Nb2GaC MAX phase: theory against experiment

Lattice constant c
- expt.: 13.56 Å
- calculated, GGA-PBEsol: 13.46 Å
- calculated, GGA-PBE: 13.61 Å
- calculated, r²SCAN: 13.55 Å

Lattice constant a
- expt.: 3.131 Å (Cr2AlC type)
- expt.: 3.13 Å
- calculated, GGA-PBEsol: 3.118 Å
- calculated, r²SCAN: 3.138 Å
- calculated, GGA-PBE: 3.143 Å

Density
- expt.: 7.73 g/cm³
- calculated, r²SCAN+rVV10: 7.74 g/cm³
- calculated, r²SCAN: 7.69 g/cm³
- calculated, GGA-PBEsol: 7.836 g/cm³
- calculated, GGA-PBE: 7.638 g/cm³